formula	symmetry	case	theory	bulk modulus [GPa]	experiment
WS2	Fd-3m	-	r²SCAN	84	WS2 (P63/mmc): bulk modulus 61 GPa
simple cubic Sb	-	pressurized to 0.5 GPa	r²SCAN	66	Sb (R-3m) at ambient pressure: bulk modulus 39.8 GPa
Cs2Mg3N2Se	P6/mmm	-	MACE-MPA-0 (machine-learned potential)	23	-
ordered Na0.5Li0.5TaS3	Cmmm	-	MACE-MPA-0 (machine-learned potential)	71	-